6H-ZnS, -4.5% axial strain in the [0001] direction | HSE06@PBE | computed smallest direct gap 3.096 eV [experimental value: unstrained ZnS (6H, P63mc): band gap = 3.84 eV]
SnCSi6 (P-42m) | B3PW91 | computed smallest direct gap 0.983 eV